Simulation summary

Q: What does PBE give for Ta₂O₅ (tantalum(V) oxide) in Cmmm?
A: The maximum distance from Ta to its first-shell neighbors is 2.227 Å.